ωB97X-D3(BJ) predicts that gaseous P(SH)3⁻ (doublet, in loosely held pieces, anion of: tris(sulfanyl)phosphine) has a closest P-S distance of 1.993 Å.
PBEsol on HSE06 geometries predicts that Fe substituting for Si in 4H-SiC [P63mc] (4H polytype, charge +2, spin 1, on the hexagonal site of Si, about C3v symmetry, nucleus: C with 1 Fe at 1.91 Å and 3 Si at 1.92 to 1.93 Å, 1.91 Å from the atom with the most spin, mean of 3 alike) (remark: may be spin-contaminated) has an isotropic HFCC for ¹³C of -6.62 MHz, a dipolar ¹³C hyperfine coupling constant T (A∥ = a_iso + 2T) of -1.94 MHz and a spin-up minus spin-down electron count in the atom's Voronoi cell of -0.010 electrons.
r²SCAN+rVV10 gives the ligand transfer F* + BCl3 → Cl* + BFCl2, which hands Cl to a top Zr atom (originally bonded to 5 F and 3 O) on fluorine-terminated m-ZrO2(-111) with a F surface density of 18.0 nm⁻² (1.33 nm^2 surface supercell) (remark: not checked against measurements; includes a rearrangement after desorption; the starting site has a lower form; the surface is metastable, as it has a lower form) a product desorption energy of -0.15 eV.
transition-state theory on r²SCAN+rVV10 predicts that SiH2I2 adsorbed on a-Si3N4 surface bearing 4.3 NH2 groups and 4.3 NH groups per nm² (simulation cell cross-section 1.16 nm²) (remark: not checked against measurements; one patch of a glass that a learned potential made; the adsorbed molecule has a nearly broken bond; the slab has a lower form) has an Arrhenius parameter Ea of molecular desorption at 250 °C of 0.90 eV, a log10 of the attempt frequency for molecular desorption in s⁻¹ at 250 °C of 17.7, a log10 k_des (k_des in s⁻¹) for desorption of the intact molecule at 150 °C of 7.0, a log10 k_des (k_des in s⁻¹) for desorption of the intact molecule at 250 °C of 9.0, a log10 k_des (k_des in s⁻¹) for desorption of the intact molecule at 350 °C of 10.4 and a log10 k_des (k_des in s⁻¹) for desorption of the intact molecule at 450 °C of 11.4.